Computed values

Crystal & Case & Functional & Bond length from Sn to the ligand's O [Å] & Shortest bond length from Sn to hydroxide [Å] & Longest bond length from Sn to hydroxide [Å] & Bond length from Sn to water [Å] \\
\hline
aqueous [Sn(H3SiO4)(OH)3(H2O)2] & distorted octahedral, singlet, ligand bound by 1 O, protonated at O ×3; ligand, in any protonation state: silicate & B3LYP-D4/C-PCM with no outer waters & 2.033 & 2.017 & 2.046 & 2.277 \\